Computed values

Crystal; Symmetry; Case; Method; Energy of the lowest unoccupied d state above the CBM (G0W0 from r2SCAN) [eV]
rhombohedral CuFeO2; -; start: r²SCAN; spin-polarised G₀W₀@r2SCAN; 0.00
rock-salt CoO; Fm-3m; start: r²SCAN; spin-polarised G₀W₀@r2SCAN; 0.00
SrBiCdFeO6; R3, no. 146; -; spin-polarised G₀W₀@r2SCAN; 0.63
PbFe2O4; P1, no. 1; start: r²SCAN; spin-polarised G₀W₀@r2SCAN; 0.00